First-principles data

Task: estimate the r2SCAN+rVV10 result for orthorhombic CH6N2O3 (Pbcn, No. 60).
Answer: electron DOS effective mass 6.9 m₀, NC (300 K) 4.6e+20 per cm³, ΔE to next CB 0.00 eV, hole effective mass mp* 4.9 m₀, valence-band density-of-states effective mass 11 m₀ and effective density of states in the valence band at 300 K 9.7e+20 per cm³

Task: estimate the r2SCAN+rVV10 result for 2H-NbS2.
Answer: electron DOS effective mass 6.0 m₀, NC (300 K) 3.7e+20 per cm³, energy separation to the next conduction band of the same spin 0.00 eV, hole effective mass mp* 2.8 m₀, valence-band density-of-states effective mass 5.0 m₀ and effective density of states in the valence band at 300 K 2.8e+20 per cm³

Q: What does r2SCAN+rVV10 give for triclinic C18H16FNO2S2 (P-1, No. 2)?
A: The electron DOS effective mass is 13 m₀, the NC (300 K) is 1.2e+21 per cm³, the ΔE to next CB is 0.02 eV, the hole effective mass mp* is 5.7 m₀, the valence-band density-of-states effective mass is 5.7 m₀ and the effective density of states in the valence band at 300 K is 3.4e+20 per cm³.

Q: What does r2SCAN+rVV10 give for C12H10N2NiO4 (C2/c)?
A: The electron DOS effective mass is 2.0 m₀, the NC (300 K) is 6.8e+19 per cm³, the energy separation to the next conduction band of the same spin is 0.05 eV, the hole effective mass mp* is 13 m₀, the valence-band density-of-states effective mass is 7.2 m₀ and the effective density of states in the valence band at 300 K is 4.8e+20 per cm³.

Task: estimate the r2SCAN+rVV10 result for monoclinic rubidium copper gold sulfide (Rb2CuAuS2) (C2/m, No. 12).
Answer: electron DOS effective mass 0.68 m₀, NC (300 K) 1.4e+19 per cm³, ΔE to next CB 0.31 eV, hole effective mass mp* 0.51 m₀, valence-band density-of-states effective mass 2.7 m₀ and effective density of states in the valence band at 300 K 1.1e+20 per cm³

Task: estimate the r2SCAN+rVV10 result for monoclinic sodium lead bromide (Na2Pb3Br8) (C2/m, No. 12).
Answer: electron DOS effective mass 0.61 m₀, NC (300 K) 1.2e+19 per cm³, ΔE to next CB 0.47 eV, hole effective mass mp* 3.0 m₀, valence-band density-of-states effective mass 3.6 m₀ and effective density of states in the valence band at 300 K 1.7e+20 per cm³

Q: What does DFT (r2SCAN) give for O3-NaRhO2?
A: The electron DOS effective mass is 3.3 m₀, the NC (300 K) is 1.5e+20 per cm³, the ΔE to next CB is 0.95 eV, the hole effective mass mp* is 6.6 m₀, the valence-band density-of-states effective mass is 17 m₀ and the effective density of states in the valence band at 300 K is 1.8e+21 per cm³.

Q: What does DFT (r2SCAN) give for tetragonal silver zinc aluminum oxide (AgZn2AlO4) (I-42m, No. 121)?
A: The electron DOS effective mass is 0.27 m₀, the NC (300 K) is 3.6e+18 per cm³, the ΔE to next CB is 4.50 eV, the hole effective mass mp* is 2.7 m₀, the valence-band density-of-states effective mass is 7.0 m₀ and the effective density of states in the valence band at 300 K is 4.7e+20 per cm³.

Q: What does DFT (r2SCAN) give for klebelsbergite (Sb4O4(SO4)(OH)2)?
A: The electron DOS effective mass is 1.1 m₀, the NC (300 K) is 2.9e+19 per cm³, the ΔE to next CB is 0.06 eV, the hole effective mass mp* is 2.4 m₀, the valence-band density-of-states effective mass is 3.3 m₀ and the effective density of states in the valence band at 300 K is 1.5e+20 per cm³.

Q: What does r2SCAN+U+rVV10 give for trigonal thallium cadmium manganese chloride (Tl3CdMn2Cl9) (P-3m1, No. 164)?
A: The electron DOS effective mass is 0.39 m₀, the NC (300 K) is 6.1e+18 per cm³, the energy separation to the next conduction band of the same spin is 0.78 eV, the hole effective mass mp* is 4.7 m₀, the valence-band density-of-states effective mass is 13 m₀ and the effective density of states in the valence band at 300 K is 1.1e+21 per cm³.

Task: estimate the r2SCAN+rVV10 result for orthorhombic AsPS3 (Ima2, No. 46).
Answer: electron DOS effective mass 0.85 m₀, NC (300 K) 2e+19 per cm³, ΔE to next CB 0.21 eV, hole effective mass mp* 0.89 m₀, valence-band density-of-states effective mass 3.2 m₀ and effective density of states in the valence band at 300 K 1.5e+20 per cm³

Q: What does r2SCAN+rVV10 give for orthorhombic cesium potassium lutetium antimonide (Cs2KLuSb2) (Ibam, No. 72)?
A: The electron DOS effective mass is 1.1 m₀, the NC (300 K) is 2.9e+19 per cm³, the ΔE to next CB is 0.01 eV, the hole effective mass mp* is 1.2 m₀, the valence-band density-of-states effective mass is 2.7 m₀ and the effective density of states in the valence band at 300 K is 1.1e+20 per cm³.